Simulation summary

MgBaS₂ (space group Pnma, No. 62) by PBEsol+D3(BJ) (remark: doubtful: it includes the strain energy of another functional's geometry) => formation energy -1.9 eV per atom
ilmenite-type zinc metatitanate (space group R3̄, No. 148) by HSE06 => formation energy -2.5 eV per atom [experiment: formation enthalpy = -309.1 kcal/mol (298 K)]
Ba3Sr4 (space group I4/mmm) by r²SCAN => formation energy 0.0 eV per atom
PdHfSi (space group P2₁/m, No. 11) by PBEsol => formation energy -1.0 eV per atom
Bi₄CaSrLi₈ (space group P2/m, No. 10) by MACE-MPA-0 (machine-learned potential) => formation energy -0.6 eV per atom
Ba5Ga2Al3Sn (space group P-6m2) by PBEsol => formation energy -0.5 eV per atom
Al₂Ga₅N₅AsP (space group Cm, No. 8) by PET-MAD-S 1.6 (machine-learned potential) => formation energy -0.6 eV per atom
AlGa₄InAs₆ (space group P3, No. 143) by r²SCAN => formation energy -0.5 eV per atom
CuPt₄ (space group I4/m, No. 87) by PBEsol => formation energy -0.1 eV per atom
AlGa₅N₅As (space group P3, No. 143) by PET-OMat-S (machine-learned potential) => formation energy -0.5 eV per atom
VMg₂Br₆ (space group C2/m, No. 12), isolated sheet, 1 layer by r2SCAN+D3(BJ) => formation energy -1.7 eV per atom
Ca₁₀N₄SeS₃ (space group P1, No. 1) by HSE06 => formation energy -1.4 eV per atom